Calculated properties

r²SCAN run on zircon-type yttrium arsenate finished: mean linear thermal expansion at 300 K in the full quasi-harmonic approximation by r2SCAN = 3.9 10⁻⁶/K, share of the positive part of the expansion at 300 K that modes with a negative Grüneisen parameter cancel, by r2SCAN = 17 %
r²SCAN run on cubic Ta4Os2C (space group #227) finished: mean linear thermal expansion at 300 K in the full quasi-harmonic approximation by r2SCAN = 5.9 10⁻⁶/K, share of the positive part of the expansion at 300 K that modes with a negative Grüneisen parameter cancel, by r2SCAN = 0.00 %, thermal stress on silicon for each kelvin (from the expansion by r2SCAN) = 1.45 MPa/K